Calculated properties

HSE06 on r2SCAN geometries run on amorphous phase of InGaZnO4 (3 K/ps quench), In atom (neighbours O at 2.09, 2.10, 2.11 and 2.18 Å; nearest metal In at 3.24 Å; 2.22 Å from the defect) with the most spin in its sphere at an O vacancy with one H 2.8 Å away (charge 0; as H on metal; the missing O was bonded to 1 Ga and 3 Zn; the metals nearest to the vacant site are Zn at 1.9 Å, In at 2.2 Å, Zn at 2.6 Å, Zn at 2.7 Å and Zn at 3.1 Å) (remark: a learned potential made the glass; it may ionize in a larger cell; this form is never the stable one in HSE06) finished: spin-up minus spin-down s-electron count in the atomic PAW sphere = 0.063 electrons, α minus β p-electron population in the atom's PAW sphere = 0.039 electrons, spin-up minus spin-down d occupation in the atom's PAW sphere = 0.010 electrons